Calculated properties

CaSe (R-3m) by PET-MAD-S 1.6+D3(BJ) (machine-learned potential) → cell volume per atom 37.2 A^3/atom
Cu2Ir3 (R-3m) by r2SCAN → cell volume per atom 13.4 A^3/atom
Rb3MnO4 (I-42m), at 0.5 GPa by PBEsol → cell volume per atom 20.1 A^3/atom
WNi3AlGa (P4mm) by MS-PBEl → cell volume per atom 12.2 A^3/atom